Rb2BiOF5 (I4mm, no. 107)
functional: TASK
remark: doubtful
harmonic average of the effective mass of holes over crystal directions: 7.916 m_e

Sn2Pb3GeTe6 (P1)
functional: HSE06
average volume per atom: 33.1 Å3/atom